Calculations on Ag3CdAl2 in P-6m2 with r²SCAN yield a theoretical density of 7.90 g/cm3, a cohesive energy of 2.85 eV atom⁻¹ and a Fermi-level density of states of 0.225 per eV per atom.